chromium ferrite (Fe$_2$CrO$_4$) [No. 74]
functional: r2SCAN+U
ΔE vs. competing phases: 12 meV atom⁻¹